HSE06 gives β-CrPO4 in Cmcm, no. 63 (ferromagnetic configuration) a calculated band gap of 3.6 eV.